First-principles data

The Va_{Ta} (q = 0) defect in intermetallic MgTa₂Pd₉ (P4/mmm) (cell size N_atoms = 24) was studied in MS-PBEl, where its near-Fermi-level density of states (DOS, window half-width ≈ 0.4 eV) equals 0.639 states/eV per atom. Within r²SCAN+rVV10, the Va_{O} (q = 0) defect (next to 1 Cd, 2 Sn and 1 Zn) in cadmium tin zinc oxide Cd₂Sn₃ZnO₆ (Cm) (supercell size: 24 atoms, reference: pure elements) is found to have a formation enthalpy of 3.63 eV. A two-dimensional structure of STeW (Pmma) (1L) was studied in HSE06+D3, where its electron affinity (EA) equals 3.48 eV. Within r2SCAN, the (010) surface of scandium indium aluminum nitride ScInAl₂N₄ (C2/m) (7.6 Å thick film) is found to have a surface formation energy of 2.52 J/m².